Computed values

Calculations on Ca2MnTaO6 (space group P-1) with r²SCAN+U (remark: Some of its fitted couplings may be false, so none of these values can be relied on) yield a Curie Weiss temperature of -24 K.

Calculations on orthorhombic GaNi$_{9}$Ca$_{2}$ (space group Cmmm) with DFT-r2SCAN yield a volume of 14 Å³/atom.

Calculations on orthorhombic C$_{2}$H$_{5}$LiO$_{2}$ (space group Pbca) with r²SCAN+rVV10 shifted to the HSE06 gap yield a refractive index at 589 nm (along a) of 1.56, a refractive index at 589 nm (along b) of 1.56 and a refractive index at 589 nm (along c) of 1.58.

With DFT-r2SCAN, we obtain for tetragonal Ir$_{4}$SrP$_{3}$ (space group P4/mmm) a resistivity times mean free path along worst axis of 26.9 ×10⁻¹⁶ Ω m².

With DFT-r2SCAN, we obtain for tetragonal Zn$_{2}$Rh$_{5}$Cr (space group I4/mmm) a quadrupole coupling size (Zn) of 4.13 MHz and a highest NQR line (Zn) of 1.24 MHz.

Calculations on tetragonal Ga$_{2}$Pd$_{9}$Sr (space group I4$_{1}$/amd) with DFT-r2SCAN yield a volume of 17 Å³/atom.

Calculations on orthorhombic Rh$_{2}$NiMg$_{3}$ (space group Cmmm) with DFT-r2SCAN yield a mean Bader charge (Mg) of 1.58 e, a mean Bader charge (Ni) of -1.15 e and a mean Bader charge (Rh) of -1.79 e.

With DFT-r2SCAN, we obtain for Zr2N2Se (space group P63/mmc) an electron mass (in the ab plane) of 0.35 m_e and an electron mass (along c) of 0.78 m_e.

Calculations on MnRu2Ir5 (space group I4/mmm) with DFT-r2SCAN yield a volume of 14 Å³/atom.

Calculations on rhombohedral Al$_{2}$Au$_{4}$MgY (space group R$\bar{3}$m) with DFT-r2SCAN yield a field gradient Vzz (Al) of 1.39 ×10²¹ V/m², a field gradient's asymmetry (Al) of 0.00, a quadrupole coupling size (Al) of 4.93 MHz and a highest NQR line (Al) of 1.48 MHz.

With DFT-HSE06, we obtain for rhombohedral TaNTe (space group R$\bar{3}$m) a computed band gap with spin-orbit coupling of 0.00 eV.

Calculations on hexagonal ZnAuLa$_{2}$Si$_{2}$ (space group P$\bar{6}$m2) with DFT-r2SCAN yield a site moments (La) of 0.04 μB.

With r²SCAN+rVV10 shifted to the HSE06 gap, we obtain for triclinic C$_{6}$H$_{6}$BrCdNO$_{3}$ (space group P$\bar{1}$) an onset of direct absorption at 1 per μm of 4.85 eV, a computed onset above band gap of 0.13 eV, an onset of direct absorption at 10 per μm of 5.14 eV, a direct absorption at 589 nm of 0.00 per μm and an efficiency of an ideal solar cell 0.5 μm thick by direct absorption of 0.0 %.

With DFT-r2SCAN, we obtain for tetragonal Fe$_{2}$Cr (space group I4/mmm) a magnetisation of 1.29 T and a spin polarisation at Fermi level of 16 %.

With r²SCAN+rVV10, we obtain for monoclinic PuHgLi$_{2}$Cl$_{8}$ (space group P2/m) a magnetisation of 0.16 T.

With r²SCAN+rVV10, we obtain for Ba2Pd6BiSb (space group C2/m) an electrons per atom (filled shells, Bi 6p) of 3.7, a band centre from the Fermi level (filled shells, Bi 6p) of -3.11 eV, an electrons per atom (filled shells, Sb 5s) of 1.5, a band centre from the Fermi level (filled shells, Sb 5s) of -10.28 eV, an electrons per atom (filled shells, Sb 5p) of 3.7 and a band centre from the Fermi level (filled shells, Sb 5p) of -3.51 eV.